When monoclinic MgCd5S4Te2 [Cm] is calculated with GGA-PBEsol (remark: doubtful), the hole mass (harmonic mean over directions) is 0.653 m_e. When MgY2SnO6 [R-3] is calculated with GGA-PBEsol, the hole mass (harmonic mean over directions) is 1.763 m_e, the shear modulus (Hill average) is 63.42 GPa, the Young's modulus (Hill average) is 159.8 GPa, the elastic constant C11 is 245.7 GPa and the elastic constant C12 is 110.7 GPa. When orthorhombic ordered RbI0.5Cl0.5 [Amm2] is calculated with HSEsol, the hole mass (harmonic mean over directions) is 1.701 m_e, the shear modulus (Hill average) is 6.03 GPa, the Young's modulus (Hill average) is 15.57 GPa, the highest zone-centre vibration of the computed cell is 114.1 cm⁻¹, the Poisson's ratio (Hill average) is 0.291 and the longitudinal speed of sound in a polycrystal is 2.480 km/s. We ran r²SCAN on tetragonal CaGa2Se4 [I422] and found that its hole mass (harmonic mean over directions) is 0.642 m_e. When monoclinic ZrSnPtS4Se2 [Cm] is calculated with SCAN+rVV10, the hole mass (harmonic mean over directions) is 0.474 m_e. When monoclinic BaPbBiTaO6 [Cm] is calculated with GGA-PBEsol, the hole mass (harmonic mean over directions) is 0.494 m_e, the shear modulus (Hill average) is 37.42 GPa, the Young's modulus (Hill average) is 100.7 GPa, the Poisson's ratio (Hill average) is 0.345 and the longitudinal speed of sound in a polycrystal is 4.187 km/s. When MgCdSi2Sb4 [I-4] is calculated with PBEsol+D3(BJ), the hole mass (harmonic mean over directions) is 0.138 m_e. When monoclinic Ac3LuO6 [Cm] is calculated with r²SCAN (remark: doubtful), the hole mass (harmonic mean over directions) is 2.128 m_e. We ran WC on rhombohedral LuAuSSe [R-3m] and found that its hole mass (harmonic mean over directions) is 0.899 m_e. We ran r²SCAN+rVV10 on orthorhombic Pb3ZnSe2Te2 [Amm2] and found that its hole mass (harmonic mean over directions) is 0.336 m_e. We ran AM05 on tetragonal Ag2ZnSiO4 [I-4] and found that its hole mass (harmonic mean over directions) is 2.380 m_e. We ran optB88-vdW on orthorhombic LaYIn2S6 [Pmn2_1] and found that its hole mass (harmonic mean over directions) is 0.589 m_e. We ran r²SCAN on monoclinic ordered CsCuTe0.25Se0.75 [Cm] (remark: doubtful) and found that its hole mass (harmonic mean over directions) is 0.584 m_e. We ran LDA on ZnAlPSe [R3m] and found that its hole mass (harmonic mean over directions) is 0.295 m_e. We ran r²SCAN+D3(BJ) on rhombohedral MgCdZn5O7 [R3m] and found that its hole mass (harmonic mean over directions) is 0.810 m_e. When triclinic ordered Ba2Sn0.5Ge0.5Se0.5S3.5 [P1] is calculated with r²SCAN+D3(BJ)-ATM (remark: doubtful), the hole mass (harmonic mean over directions) is 0.618 m_e.